DFT results

When α-Hf2O(PO4)2 (C2/m) is calculated with r2SCAN meta-GGA, the effective mass of holes in the b direction is 1.8 m_0, the hole effective mass mh* at 6° from [100] is 9.8 m_0 and the hole effective mass at 6° from the normal to the ab plane is 18 m_0.